DFT results

| formula | symmetry | case | method | remark | result |
|---|---|---|---|---|---|
| NaGaSe₂ | #140 | - | DFT (r2SCAN) | - | mean electronic dielectric constant ε_∞ 5.817; directionally averaged long-wavelength refractive index 2.412; Δn (n_e − n_o) 0.346 |
| Mg₂In₂IBr₃Cl₂ | #69 | - | DFT (PBEsol) | - | mean electronic dielectric constant ε_∞ 4.910; directionally averaged long-wavelength refractive index 2.216 |
| Ba2Lu2O5 | P4/mmm | +3% biaxial strain in the (001) plane | DFT (r2SCAN) | - | mean electronic dielectric constant ε_∞ 4.003; directionally averaged long-wavelength refractive index 2.001; Δn (n_e − n_o) 0.039 |
| NaSbOCl4 | C2/m | - | r²SCAN+D3(BJ) | - | mean electronic dielectric constant ε_∞ 3.235; directionally averaged long-wavelength refractive index 1.799 |
| KVOBr₃Cl | #1 | under biaxial strain of +1.5% in the (001) plane | DFT (r2SCAN) | doubtful | mean electronic dielectric constant ε_∞ 3.917; directionally averaged long-wavelength refractive index 1.979 |
| Na₂HgSiSSe₃ | #8 | - | DFT (PBEsol) | doubtful | mean electronic dielectric constant ε_∞ 6.467; directionally averaged long-wavelength refractive index 2.543 |
| Ba2In2O5 | I-42m | - | DFT (PBEsol) | - | mean electronic dielectric constant ε_∞ 4.625; directionally averaged long-wavelength refractive index 2.151; Δn (n_e − n_o) -0.025 |
| LiRhSe2 | P-3m1 | - | DFT (PBEsol) | doubtful | mean electronic dielectric constant ε_∞ 21.70; directionally averaged long-wavelength refractive index 4.658 |
| Y₄Si₃GeO₁₄ | #6 | - | DFT (r2SCAN) | - | mean electronic dielectric constant ε_∞ 3.164; directionally averaged long-wavelength refractive index 1.779 |
| Ba2ScNaO4 | P4/mmm | - | DFT (PBEsol) | doubtful | mean electronic dielectric constant ε_∞ 4.847; directionally averaged long-wavelength refractive index 2.201 |
| ordered SnSe₀.₅S₁.₅ | #166 | under biaxial strain of -2.4% in the (0001) plane | DFT (PBEsol) | doubtful | mean electronic dielectric constant ε_∞ 8.248; directionally averaged long-wavelength refractive index 2.872 |
| Ba2BiTaO6 | C2/m | - | r²SCAN+D3(BJ) | - | mean electronic dielectric constant ε_∞ 5.140; directionally averaged long-wavelength refractive index 2.267 |